Calculated properties

- Sc₂AlN₃(110) (I4/mmm), 4.4 Å thick: r2SCANh computed smallest direct gap 2.235 eV
- YF3 (P-3m1), (10-10) surface, 13.6 Å film: PBE0@PBE computed smallest direct gap 10.31 eV
- 2H-WTe₂, free-standing 2D crystal, 2L: r2SCAN+rVV10 computed smallest direct gap 1.125 eV
- ordered Sn₀.₅Ge₀.₅Se₀.₅Te₀.₅ (Pmc2₁): rev-vdW-DF2 computed smallest direct gap 0.581 eV